DFT results

| compound | theory | length of the breaking C-H bond in the transition state [Å] | imaginary frequency of the transition state (magnitude, rigid slab) [cm⁻¹] | net Bader charge of the adsorbate at the transition state [e] | zero-point energy contribution to the forward activation barrier [eV] |
|---|---|---|---|---|---|
| the reaction CHCC* → CCC* + H* on Co/Si-terminated CoSi2(110) | rev-vdW-DF2 | 1.77 | 774 | -1.71 | -0.17 |